Calculated properties

compound; system; method; remark; result
α-cristobalite SiO₂(101) surface with 4.9 single silanol groups per nm²; "N atom (in C8H19MoN2O; bonded to C and Mo; accepting an H bond from O) of the adsorbed product of the step O-Mo(NtBu)2(NMe2)* + H2O → O-Mo(NtBu)2(OH)* + HNMe2 (earlier: Mo(NtBu)2(NMe2)2 binds at O-H and loses NMe2 as HNMe2), areal coverage of 0.61 per square nanometer"; HSE06 ΔSCF on r2SCAN+rVV10 geometries; "its lab check passed, but had no case like this; the product may have lower forms"; binding energy Eb of the nitrogen 1s level with respect to the vacuum level of the surface without adsorbates (calibrated to one measured line) 403.07 eV
OH/NH-terminated β-Si₃N₄(0001) with 6.0 OH nm⁻² and 6.0 NH nm⁻²; "surface N atom (bonded to H and 2 Si; accepting an H bond from O, donating an H bond to O; 1.4 Å below the surface's top heavy atom; one of 9 alike)"; HSE06 ΔSCF on r2SCAN+rVV10 geometries; "its lab check passed, but had no case like this; the surface is metastable, as it has a lower form"; "vacuum-referenced N 1s core-level binding energy calibrated against one experimental peak 403.66 eV; N 1s core-level shift with respect to the substrate line 0.76 eV"
bare cubic TaN(100), distorted; N atom (bonded to H and 2 Si, and to Ta of the surface) of intact adsorbed SiMe3(NHSiMe3), coverage 0.65 per nm²; RPBE ΔSCF on r2SCAN+rVV10 geometries; "its lab check passed, but had no case like this; the thin slab distorts; the surface is metastable, as it has a lower form; the slab is probably too thin, so it may be 0.4 eV off; at best metastable, as a reacted form is lower; the hole is probably overscreened in this small cell"; "binding energy of the N 1s photoemission line (zero at the Fermi level, calibrated using one measured line) 399.71 eV; N 1s core-level shift with respect to the substrate line 1.26 eV"
pristine Ru(0001); N atom (bonded to H and 2 C, and to Ru of the surface) of intact adsorbed HNMe2, areal coverage of 0.99 per square nanometer; PBEsol ΔSCF on r2SCAN+rVV10 geometries; its lab check passed, but had no case like this; binding energy of the N 1s photoemission line (zero at the Fermi level, calibrated using one measured line) 399.92 eV